Simulation summary

Hf(NMe2)4 adsorbed on bare bixbyite In2O3(111), coverage 0.56 × 10¹⁴ cm⁻², molecular state | rev-vdW-DF2//r2SCAN+rVV10 (remark: not checked against measurements) | E_slab+ads − E_slab − E_ads,free -2.63 eV